r²SCAN+rVV10 run on clean monoclinic HfO2(-111) surface, band of the antisymmetric Mo-F stretch of F bonded to Hf and Mo (one mode per cell) at the reacting site after the step MoF6 → MoF5* + F*, 1.3 nm² cell (remark: other bonds also changed, which the equation doesn't show; the product may have lower forms; less sure, as it couples to atoms that were held) finished: participation of the named motion in the band = 57 %
r2SCAN meta-GGA run on non-crystalline In–Ga–Zn oxide with [In]:[Ga]:[Zn] = 4:1:1, In atom (bonded to 6 O at 2.08 to 2.54 Å), defect-free, quenched sample 7 (remark: such values missed their lab check, which had only other elements; a learned potential made the glass) finished: ¹¹⁵In nuclear quadrupole coupling constant (C_Q) = 204 MHz, asymmetry parameter η of the electric field gradient tensor = 0.76
r²SCAN on r²SCAN+rVV10 geometries run on α-cristobalite SiO2(101) surface with 4.9 single silanol groups per nm², C atom (in C4H10AlO3; bonded to 3 H and C; one of 2 alike) of the adsorbed product of the step O-AlEt2* + O3 → O-AlEt(OOOEt)* (earlier: AlEt3 monomer binds at O-H and loses Et as C2H6), coverage 0.61 per nm² (remark: the product may have lower forms) finished: C Bader charge (ground state) = 0.07 e, Q_Bader of C (final state, incl. core-hole charge) = -1.05 e, Bader electron gain ΔN of the adsorbate in response to core ionization (overestimates the transferred charge) = 0.07, max–min spread in initial-state C 1s chemical shifts among like atoms = 0.10 eV
HSE06 hybrid DFT run on corundum (aluminum(III) oxide), (Ca_{Al}–V_{O}) defect complex, charge 0, spin 1/2, about C1 symmetry, nucleus: Al with 5 O at 1.83 to 1.96 Å, with the most spin (remark: the isotropic part lacks core polarization) finished: smallest-magnitude principal value of the ²⁷Al hyperfine tensor = 222 MHz, ²⁷Al principal hyperfine constant A_ii (middle in magnitude) = 222 MHz, ²⁷Al principal hyperfine constant A_ii (largest in magnitude) = 279 MHz